First-principles data

Task: estimate the DFT-LDA result for ordered Mg0.25Cd0.25Zn0.5O (Imm2) (remark: doubtful: the cells may differ in a second way, such as a distortion that only some of them made, so their differences needn't come from the stated change).
Answer: cell volume per atom 10.4 A^3/atom